First-principles data

The reaction O-H* + MoCp2H2 → O-MoH2(C5H5)* + CpH (MoCp2H2 = bis(cyclopentadienyl)dihydridomolybdenum) on a-SiO2 with an OH site density of 4.1 sites/nm² (in-plane cell area 1.45 nm²) was studied in rev-vdW-DF2//r2SCAN+rVV10 (remark: r2SCAN+rVV10 missed its lab check on barriers; one patch of a glass that a learned potential made; the adsorbed and transition states count from slightly different forms of the surface; the reference surface relaxed to a lower form; the slab has a lower form), where its activation energy from the adsorbed state equals 1.17 eV.
Within HISS, oxygen-vacancy–nitrogen complex near the interface of an amorphous Al2O3 film on amorphous InGaZn4O7 (within non-crystalline Al2O3, 0.7 Å from interface no. 1) (remark: one site in one model; includes a wider rearrangement of the stack; not checked against measurements) is found to have an E_b(N) at constant q = +1 (vs. free N atom, E_b > 0 means bound) of 3.37 eV and an E_b(N) at constant q = 0 (vs. free N atom, E_b > 0 means bound) of 5.77 eV.
Within DD-RSH-CAM, Zn on Ga's site in GaAl7N8 [Cm] (an ordered alloy) (remark: a lower state may be missing; this method missed its lab check on levels) is found to have a ZPL (e⁻ capture at q = 0) of 4.54 eV, a lattice reorganization energy λ (e⁻ capture, initial q = 0) of 0.84 eV, a mean phonon energy E_ph for capture of an electron by the 0 charge state of 70 meV, a HR factor S, lower limit (e⁻ capture, charge state 0) of 12.1, a classical barrier for electron capture by multiphonon emission at a center of charge 0 of 4.08 eV and a luminescence peak if a centre of charge 0 captures an electron radiatively of 3.70 eV.
Ge on N's site in wurtzite AlN [P63mc] (charge 0, spin 1/2, about C1 symmetry, nucleus: N with 4 Al at 1.87 to 1.89 Å, 3.13 Å from the atom with the most spin, mean of 2 alike) was studied in HSE06, where its ¹⁴N isotropic hyperfine coupling constant equals 5.42 MHz, its ¹⁴N anisotropic hyperfine constant b (A∥ = a + 2b) equals 1.51 MHz, its e²Qq/h (¹⁴N) equals -0.57 MHz, its EFG asymmetry parameter η equals 0.74, its ∫(ρ↑ − ρ↓) dV over the atom's Voronoi cell equals 0.029 electrons and its local s-channel spin population (PAW-sphere projection) equals 0.002 electrons.
Within r2SCAN with HSE06 band edges, a tungsten interstitial defect in YAG (Y3Al5O12) (remark: a lower state may be missing; spin-orbit coupling matters here, and is left out; less sure for a partly filled d or f shell; an unsure finite-size correction; the host's gap may be too narrow) is found to have a trap level E_t − E_v (3+/2+) of 4.27 eV and a trap depth E_c − E_t (3+/2+) of 1.98 eV.
Within LAK + Boltzmann transport with a constant mean free path, BaOs4Sb12 [Im-3] (r2SCAN lattice parameters and atomic positions) (remark: the same calculation in r2SCAN missed its lab check) is found to have an ordinary low-field Hall coefficient R_H at 295 K (negative for electrons) of 5.72 ×10⁻¹⁰ m³/C.
Within r2SCAN+rVV10 on r2SCAN geometries, cleavage on the (11-20) plane of GaN [P63mc] (wurtzite structure, cut between atomic planes 1.59 Å apart, with Ga and N outermost on both sides) (remark: not checked against measurements) is found to have a work of cleavage into two relaxed (1×1) surfaces of 4.33 J m-2, an unrelaxed cleavage energy (total for both faces) of 5.24 J m-2 and a rigid-block cohesive strength estimated at the separation of maximum traction in r2SCAN of 39.7 GPa.
the gas-phase reaction Ru(chd)(CO)3 → Ru(CO)3 + chd (chd: 1,3-cyclohexadiene) was studied in a collision-limit estimate on CCSD(T)//PBE0-D3(BJ) with Lindemann falloff (remark: not checked against measurements), where its upper-limit log10 k (k in s⁻¹) at 300 °C with 100 Pa of N2 as bath gas equals -5.1.
*Al(CH3)F → *Al(CH3) + *F on the Al/Co-terminated CoAl(110) facet was studied in harmonic transition-state theory on RPBE//rev-vdW-DF2, where its log10 of the forward rate constant in s⁻¹ at 200 °C equals 6.3, its log10 of the forward rate constant in s⁻¹ at 300 °C equals 7.5, its log10 of the forward rate constant in s⁻¹ at 400 °C equals 8.3 and its common logarithm of the rate constant of the back reaction in s⁻¹ per site, at 300 °C and unit coverages equals 12.2.
Ru(cyclo[C(CHCH3)CHCHCHCH])(EtCp) adsorbed on Ru/Si-terminated CsCl-type RuSi(110) was studied in rev-vdW-DF2 (remark: this method missed its lab check), where its formation energy relative to Ru(s), CH4(g) and H2(g) equals 13.70 eV.
An O atom (bonded to 3 Ga; 2.71 Å from the defect) at interstitial H (charge -1; as H on metal; nearest metals Ga at 1.6 Å, Ga at 2.6 Å, Ga at 3.1 Å, Ga at 3.2 Å and Ga at 3.3 Å) in amorphous ternary oxide containing indium and gallium in a mole ratio of 1 to 5 was studied in r2SCAN (remark: such values missed their lab check; a learned potential made the glass; usually not the lowest form at this charge), where its NQCC C_Q for ¹⁷O equals 4.05 MHz and its EFG asymmetry parameter η equals 0.52.
Within HSE06, lead at the hafnium position in monoclinic HfO2 (ground-state structure at each charge state q) (remark: not checked against measurements) is found to have a trap level E_t − E_v (0/2-) of 3.20 eV, a pressure derivative of the (0/-2) level position above the valence-band maximum of 39 meV/GPa and a shift per unit pressure of the (0/-2) trap depth measured from the conduction band edge, E_C − E_T of -39 meV/GPa.